Calculations on VNi (P2₁/m, #11) (+1.6% [010] uniaxial strain, lateral dimensions fixed) with SevenNet-l3i5 (machine-learned potential) yield a ΔE vs. the undeformed cell of 2.599 meV atom⁻¹ and a uniaxial stress (tension positive) of 4.342 GPa.
With PBEsol, we obtain for WRuAl₂ (I4/mmm, #139) an elastic constant C13 of 159.1 GPa, an elastic constant C33 of 267.3 GPa, an elastic constant C44 of 90.71 GPa, an unscreened plasma energy averaged over polarisation directions of 6.317 eV, an ωp (basal plane) of 6.472 eV and a Drude plasma energy ħω_p along the c axis of 5.993 eV.